First-principles data

formula; symmetry; functional; net moment [μB per atom]
K2OsCl5Br; I4mm; RPBE; 0.22